Computed values

Compound	System	Theory	²⁵Mg quadrupolar coupling constant C_Q [MHz]	∫(ρ↑ − ρ↓) dV over the atom's Voronoi cell [electrons]
periclase (MgO)	Li_Mg–V_Mg center, charge -1, spin 1, about C2v symmetry, nucleus: Mg with 6 O at 2.02 to 2.20 Å, 2.2 Å from the atom with the most spin, mean of 2 alike	DD-PBE0 on HSE06 geometries	7.03	0.013